Xe(100) [Fm-3m]/B4C(010) [Cm] stack by r²SCAN+rVV10 → work of separation W_sep 0.153 J m-2, minimum interfacial distance 3.50 Å, interface dipole potential -0.240 eV